[GGA-PBEsol] α-Ga2O3, Na dopant on a Ga site, charge -2: Na self-force constant along the softest principal axis = 6.7 eV/Å², intermediate principal on-site spring constant k_mid of sodium = 10.4 eV/Å², largest eigenvalue of the on-site force-constant matrix of Na = 10.4 eV/Å²